Calculated properties

GGA-PBEsol gives ordered PbSe$_{0.5}$S$_{0.5}$ [P4/mmm, #123] a ρ of 8.030 g cm⁻³, an avg. NN distance r$_{NN}$ of 3.006 Å, an average distance between Se and its 6 nearest neighbours of 3.006 Å and an average distance between S and its 6 nearest neighbours of 3.006 Å.

r²SCAN predicts that CaTiO3 [R3c] has a ρ of 3.971 g cm⁻³, an avg. NN distance r$_{NN}$ of 1.983 Å, a lattice parameter a of 5.435 Å, a c of 13.34 Å and an average Ca-site bond length (6 nearest neighbors) of 2.448 Å. Measurements on CaTiO3 (Pnma) find a density of 3.98 g/cm³ (298 K).

r2SCAN+rVV10 gives BN [P$\bar{6}$m2, #187] a ρ of 2.339 g cm⁻³, an avg. NN distance r$_{NN}$ of 1.444 Å, a lattice parameter a of 2.500 Å and a shortest B–X distance (X any atom) of 1.444 Å. Measurements on it find a = 2.504, c = 6.661 Å (α, hexagonal). Measurements on BN (phase not stated) find a density of 2.27 g/cm³ (theoretical density).

r²SCAN predicts that CaMoN2 [P63/mmc] has a ρ of 6.067 g cm⁻³, an avg. NN distance r$_{NN}$ of 2.199 Å, a lattice parameter a of 3.020 Å, a c of 11.37 Å and an average Ca-site bond length (6 nearest neighbors) of 2.362 Å.